Calculated properties

[DFT (r2SCAN)] wurtzite Al0.67Sc0.33N with Y on 8.33% of the cation sites, (0001) film at +2% biaxial strain, one quasi-random Al28Sc16Y4N48 cell (remark: not checked against measurements): piezoelectrically stiffened longitudinal sound velocity along the c axis = 8.07 km s⁻¹
[DFT (LDA)] wurtzite ZnO containing 25 at.% beryllium relative to total cations, no applied stress, one SQS realization with cell contents Zn36Be12O48 (remark: not checked against measurements): piezoelectrically stiffened longitudinal sound velocity along the c axis = 7.12 km s⁻¹
[r²SCAN+rVV10] wurtzite AlN co-doped with Be (4.17% of cation sites) and Zr (4.17% of cation sites), no applied stress, one SQS realization with cell contents Al44Be2Zr2N48: piezoelectrically stiffened longitudinal sound velocity along the c axis = 10.61 km s⁻¹
[DFT (r2SCAN)] w-Al0.67Sc0.33N with Mg at 18.8% of the metal sites and charge-balancing vacancies at 6.25% of the N sites, no applied stress, one SQS realization with cell contents Al23Sc16Mg9N45: piezoelectrically stiffened longitudinal sound velocity along the c axis = 7.60 km s⁻¹
[DFT-PBEsol] wurtzite Zn0.67Mg0.33O with Al on 4.17% of the cation sites and compensating vacancies on 2.08% of the cation sites, stress-free, one quasi-random Zn29Mg16Al2O48 cell (remark: not checked against measurements): piezoelectrically stiffened longitudinal sound velocity along the c axis = 6.61 km s⁻¹
[r²SCAN+rVV10] wurtzite Al0.67Sc0.33N containing 16.7 at.% gallium relative to total cations, (0001) film, εxx = εyy = 0%, single SQS cell (Al24Sc16Ga8N48) (remark: not checked against measurements): piezoelectrically stiffened longitudinal sound velocity along the c axis = 8.29 km s⁻¹
[DFT-PBEsol] wurtzite AlN containing 33.3 at.% gadolinium relative to total cations, (0001) film, εxx = εyy = -2%, single SQS cell (Al32Gd16N48) (remark: not checked against measurements): piezoelectrically stiffened longitudinal sound velocity along the c axis = 6.89 km s⁻¹
[DFT-PBEsol] wurtzite AlN co-doped with Sr (12.5% of cation sites) and Ge (12.5% of cation sites), no applied stress, one SQS realization with cell contents Al36Sr6Ge6N48: piezoelectrically stiffened longitudinal sound velocity along the c axis = 8.83 km s⁻¹
[DFT (LDA)] wurtzite AlN co-doped with B (4.17% of cation sites) and Gd (4.17% of cation sites), no applied stress, one SQS realization with cell contents Al44B2Gd2N48: piezoelectrically stiffened longitudinal sound velocity along the c axis = 10.22 km s⁻¹
[hybrid DFT (HSE06)] wurtzite GaN co-doped with Zn (4.17% of cation sites) and Ta (2.08% of cation sites), no applied stress, one SQS realization with cell contents Ga45Zn2TaN48 (remark: not checked against measurements): piezoelectrically stiffened longitudinal sound velocity along the c axis = 7.90 km s⁻¹
[hybrid DFT (HSE06)] P-doped wurtzite Al0.67Sc0.33N (8.33% anion substitution), no applied stress, one SQS realization with cell contents Al32Sc16P4N44: piezoelectrically stiffened longitudinal sound velocity along the c axis = 9.00 km s⁻¹
[DFT (r2SCAN)] wurtzite AlN containing 50 at.% erbium relative to total cations, no applied stress, one SQS realization with cell contents Al24Er24N48: piezoelectrically stiffened longitudinal sound velocity along the c axis = 5.75 km s⁻¹
[DFT (r2SCAN)] wurtzite AlN co-doped with Mg (8.33% of cation sites) and Hf (8.33% of cation sites), (0001) film, εxx = εyy = -1%, single SQS cell (Al40Mg4Hf4N48) (remark: not checked against measurements): piezoelectrically stiffened longitudinal sound velocity along the c axis = 9.37 km s⁻¹
[hybrid DFT (HSE06)] wurtzite BeO with Zn on 16.7% of the cation sites, stress-free, one quasi-random Be40Zn8O48 cell (remark: not checked against measurements): piezoelectrically stiffened longitudinal sound velocity along the c axis = 10.42 km s⁻¹
[r²SCAN+rVV10] wurtzite BeO containing 16.7 at.% magnesium relative to total cations, no applied stress, one SQS realization with cell contents Be40Mg8O48 (remark: not checked against measurements): piezoelectrically stiffened longitudinal sound velocity along the c axis = 11.11 km s⁻¹
[DFT (r2SCAN)] wurtzite GaN containing 16.7 at.% gadolinium relative to total cations, no applied stress, one SQS realization with cell contents Ga40Gd8N48 (remark: not checked against measurements): piezoelectrically stiffened longitudinal sound velocity along the c axis = 6.73 km s⁻¹
[DFT (LDA)] wurtzite Al0.67Sc0.33N containing 16.7 at.% lanthanum relative to total cations, (0001) film, εxx = εyy = 0%, single SQS cell (Al24Sc16La8N48) (remark: not checked against measurements): piezoelectrically stiffened longitudinal sound velocity along the c axis = 7.17 km s⁻¹
[hybrid DFT (HSE06)] Zr-doped wurtzite Al0.75Sc0.25N with Zr on 18.8% of cation sites and charge-compensating vacancies on 6.25% of cation sites, no applied stress, one SQS realization with cell contents Al24Sc12Zr9N48: piezoelectrically stiffened longitudinal sound velocity along the c axis = 7.55 km s⁻¹
[DFT (r2SCAN)] wurtzite GaN, (0001) film at -2% biaxial strain (remark: not checked against measurements): piezoelectrically stiffened longitudinal sound velocity along the c axis = 8.41 km s⁻¹
[DFT (LDA)] wurtzite AlN containing 33.3 at.% lanthanum relative to total cations, (0001) film, εxx = εyy = +2%, single SQS cell (Al32La16N48) (remark: not checked against measurements): piezoelectrically stiffened longitudinal sound velocity along the c axis = 6.96 km s⁻¹
[hybrid DFT (HSE06)] wurtzite Al0.75Sc0.25N with Ga on 50% of the cation sites, stress-free, one quasi-random Ga24Sc12Al12N48 cell: piezoelectrically stiffened longitudinal sound velocity along the c axis = 7.93 km s⁻¹
[r²SCAN+rVV10] w-ZnO with Na at 4.17% of the metal sites and charge-balancing vacancies at 2.08% of the O sites, no applied stress, one SQS realization with cell contents Zn46Na2O47 (remark: not checked against measurements): piezoelectrically stiffened longitudinal sound velocity along the c axis = 6.21 km s⁻¹
[DFT (r2SCAN)] O-doped wurtzite Al0.75Sc0.25N with O on 12.5% of anion sites and charge-compensating vacancies on 4.17% of cation sites, no applied stress, one SQS realization with cell contents Al34Sc12N42O6: piezoelectrically stiffened longitudinal sound velocity along the c axis = 9.16 km s⁻¹
[r²SCAN+rVV10] wurtzite AlN co-doped with Ca (12.5% of cation sites) and Si (12.5% of cation sites), no applied stress, one SQS realization with cell contents Al36Ca6Si6N48: piezoelectrically stiffened longitudinal sound velocity along the c axis = 10.25 km s⁻¹